1. WOCl4 adsorbed on bare Ru(0001), coverage 0.99 per nm², reacted: split into WOCl3 (on Ru) and Cl (on Ru), 1 W-Cl bond opened: r2SCAN+rVV10 shortest adsorbate–surface W–Ru distance 2.44 Å, shortest adsorbate–surface Cl–Ru distance 2.41 Å, shortest adsorbate–surface O–Ru distance 2.11 Å